Compound	Symmetry	Method	Remark	Result	lab value
KCdSbBr3Cl3	P1	LDA	doubtful: it relaxed to a cell whose proportions differ from the given one's by over 8%	effective mass of electrons 0.75 m₀	-
Al2As2Ga3Sb3	R3m, no. 160	r2SCAN	-	frequency of the lowest Γ-point optical mode (negative values denote imaginary frequencies) 37.46 cm⁻¹	-
CInTi2	R3m, no. 160	r2SCAN	-	theoretical density 6.146 g/cm³; average nearest-neighbor distance ⟨dNN⟩ 2.346 Å; cell length a 3.126 Å; cell length c 21.32 Å; avg. NN distance at the In site (12 neighbors) 3.081 Å	CInTi2 (P63/mmc): density 6.2 g/cm³ (theoretical density from lattice parameters)
copper gallium sulfide	R-3m, no. 166	SCAN	-	calculated smallest direct gap 1.591 eV	CuGaS2 (chalcopyrite, I-42d): band gap 2.4 eV (direct)